DFT results

Ir (space group Fm-3m), brittle cleavage along a (111) sheet of Ca solutes occupying Ir lattice sites, Γ_Ca = 3.91 nm⁻² (1 per 4 primitive 2D cells), cell charge q = 0, cleaved between atomic planes spaced by 2.22 Å by r2SCAN → decohesion energy without relaxation at a separation of 0.25 Å beyond the equilibrium interplanar spacing 0.472 J/m², decohesion energy without relaxation at a separation of 0.45 Å beyond the equilibrium interplanar spacing 1.175 J/m², decohesion energy without relaxation at a separation of 0.65 Å beyond the equilibrium interplanar spacing 1.901 J/m², decohesion energy without relaxation at a separation of 0.9 Å beyond the equilibrium interplanar spacing 2.692 J/m², decohesion energy without relaxation at a separation of 1.4 Å beyond the equilibrium interplanar spacing 3.750 J/m², decohesion energy without relaxation at a separation of 2.2 Å beyond the equilibrium interplanar spacing 4.458 J/m²
IrAl3 (space group P63/mmc), cleavage on the (11-20) plane, Na3As-type structure, cut between atomic planes 2.13 Å apart, with Ir and Al outermost on both sides by r2SCAN → decohesion energy without relaxation at a separation of 0.15 Å beyond the equilibrium interplanar spacing 0.116 J/m², decohesion energy without relaxation at a separation of 0.3 Å beyond the equilibrium interplanar spacing 0.394 J/m², decohesion energy without relaxation at a separation of 0.45 Å beyond the equilibrium interplanar spacing 0.749 J/m², decohesion energy without relaxation at a separation of 0.54 Å beyond the equilibrium interplanar spacing 0.975 J/m², decohesion energy without relaxation at a separation of 0.6 Å beyond the equilibrium interplanar spacing 1.126 J/m², decohesion energy without relaxation at a separation of 0.8 Å beyond the equilibrium interplanar spacing 1.609 J/m²
TiN (space group Fm-3m), brittle cleavage along a (100) sheet of Ir solutes occupying Ti lattice sites, 2.79 Ir/nm² (1 per 4 in-plane primitive cells), charge-neutral cell, cleaved between planes 2.12 Å apart, Ti and N in the outermost layer of both faces by r2SCAN → decohesion energy without relaxation at a separation of 2.2 Å beyond the equilibrium interplanar spacing 2.797 J/m², energy per unit area to pull the two halves far apart without relaxation 3.045 J/m²
TaN (space group P-6m2), cleavage along the (10-11) plane, WC-type lattice, fracture surfaces ending in Ta and N respectively, their top layers 1.59 Å apart in the bulk by r2SCAN (remark: r2SCAN probably overstates the clean faces' magnetism) → decohesion energy without relaxation at a separation of 0.15 Å beyond the equilibrium interplanar spacing 0.290 J/m², decohesion energy without relaxation at a separation of 0.3 Å beyond the equilibrium interplanar spacing 0.973 J/m², decohesion energy without relaxation at a separation of 0.45 Å beyond the equilibrium interplanar spacing 1.842 J/m², decohesion energy without relaxation at a separation of 0.54 Å beyond the equilibrium interplanar spacing 2.394 J/m², decohesion energy without relaxation at a separation of 0.6 Å beyond the equilibrium interplanar spacing 2.762 J/m², decohesion energy without relaxation at a separation of 0.8 Å beyond the equilibrium interplanar spacing 3.942 J/m²
Cu (space group Fm-3m), brittle cleavage along a (100) sheet of Ag solutes occupying Cu lattice sites, Γ_Ag = 3.92 nm⁻² (1 per 4 primitive 2D cells), cell charge q = 0, cleaved between atomic planes spaced by 1.79 Å by r2SCAN → decohesion energy without relaxation at a separation of 0.25 Å beyond the equilibrium interplanar spacing 0.232 J/m², decohesion energy without relaxation at a separation of 0.45 Å beyond the equilibrium interplanar spacing 0.614 J/m², decohesion energy without relaxation at a separation of 0.56 Å beyond the equilibrium interplanar spacing 0.848 J/m², decohesion energy without relaxation at a separation of 0.65 Å beyond the equilibrium interplanar spacing 1.039 J/m², decohesion energy without relaxation at a separation of 0.9 Å beyond the equilibrium interplanar spacing 1.539 J/m², decohesion energy without relaxation at a separation of 1.4 Å beyond the equilibrium interplanar spacing 2.285 J/m²
GaN (space group P63mc), cleavage through a sheet of Y on Ga sites in the (10-10) plane, wurtzite structure, 1.51 Y per nm² or 1 per 4 primitive cells of the plane, neutral cell, cut between atomic planes 1.84 Å apart, with Ga and N outermost on both sides by r2SCAN → decohesion energy without relaxation at a separation of 0.25 Å beyond the equilibrium interplanar spacing 0.467 J/m², decohesion energy without relaxation at a separation of 0.45 Å beyond the equilibrium interplanar spacing 1.132 J/m², decohesion energy without relaxation at a separation of 0.65 Å beyond the equilibrium interplanar spacing 1.816 J/m², decohesion energy without relaxation at a separation of 0.9 Å beyond the equilibrium interplanar spacing 2.564 J/m², decohesion energy without relaxation at a separation of 1.4 Å beyond the equilibrium interplanar spacing 3.567 J/m², decohesion energy without relaxation at a separation of 2.2 Å beyond the equilibrium interplanar spacing 4.237 J/m²
CoSi2 (space group Fm-3m), brittle cleavage along a (111) sheet of Cr solutes occupying Co lattice sites, CaF2-type structure, Cr areal density 2.05 nm⁻² or 1 per 4 in-plane primitive cells, neutral supercell, cut between layers spaced 1.53 Å, Si outermost on both faces by r2SCAN → energy per unit area to pull the two halves far apart without relaxation 3.342 J/m²
Au (space group Fm-3m), cleavage along the (110) plane, cleaved between atomic layers spaced 1.46 Å apart by r2SCAN → decohesion energy without relaxation at a separation of 1.4 Å beyond the equilibrium interplanar spacing 1.548 J/m², decohesion energy without relaxation at a separation of 1.9 Å beyond the equilibrium interplanar spacing 1.899 J/m², decohesion energy without relaxation at a separation of 2.6 Å beyond the equilibrium interplanar spacing 2.154 J/m², decohesion energy without relaxation at a separation of 3.6 Å beyond the equilibrium interplanar spacing 2.277 J/m², energy per unit area to pull the two halves far apart without relaxation 2.309 J/m²
NiAl3 (space group Pnma), cleavage along the (001) plane, cementite-type structure, axes c < a < b, cut between atomic planes 1.10 Å apart, with Al outermost on both sides by r2SCAN → decohesion energy without relaxation at a separation of 1.05 Å beyond the equilibrium interplanar spacing 1.801 J/m², decohesion energy without relaxation at a separation of 1.4 Å beyond the equilibrium interplanar spacing 2.272 J/m², decohesion energy without relaxation at a separation of 1.9 Å beyond the equilibrium interplanar spacing 2.778 J/m², decohesion energy without relaxation at a separation of 2.6 Å beyond the equilibrium interplanar spacing 3.025 J/m², decohesion energy without relaxation at a separation of 3.6 Å beyond the equilibrium interplanar spacing 3.151 J/m², energy per unit area to pull the two halves far apart without relaxation 3.202 J/m²
TiSi2 (space group P6_222), cleavage along the (01-12) plane, C40, Si terminations of 1 and 2 Si/cell on the two faces, interlayer distance at the cut 0.44 Å by r2SCAN (remark: r2SCAN probably overstates the clean faces' magnetism) → decohesion energy without relaxation at a separation of 0.15 Å beyond the equilibrium interplanar spacing 0.129 J/m², decohesion energy without relaxation at a separation of 0.3 Å beyond the equilibrium interplanar spacing 0.447 J/m², decohesion energy without relaxation at a separation of 0.45 Å beyond the equilibrium interplanar spacing 0.869 J/m², decohesion energy without relaxation at a separation of 0.6 Å beyond the equilibrium interplanar spacing 1.332 J/m², decohesion energy without relaxation at a separation of 0.8 Å beyond the equilibrium interplanar spacing 1.943 J/m², decohesion energy without relaxation at a separation of 1.05 Å beyond the equilibrium interplanar spacing 2.619 J/m²
BeSe (space group F-43m), cleavage along the (111) plane, interlayer spacing 2.24 Å at the cut, Be termination on one face and Se on the other by r2SCAN → decohesion energy without relaxation at a separation of 0.15 Å beyond the equilibrium interplanar spacing 0.084 J/m², decohesion energy without relaxation at a separation of 0.3 Å beyond the equilibrium interplanar spacing 0.280 J/m², decohesion energy without relaxation at a separation of 0.45 Å beyond the equilibrium interplanar spacing 0.532 J/m², decohesion energy without relaxation at a separation of 0.6 Å beyond the equilibrium interplanar spacing 0.808 J/m², decohesion energy without relaxation at a separation of 0.65 Å beyond the equilibrium interplanar spacing 0.902 J/m², decohesion energy without relaxation at a separation of 0.8 Å beyond the equilibrium interplanar spacing 1.183 J/m²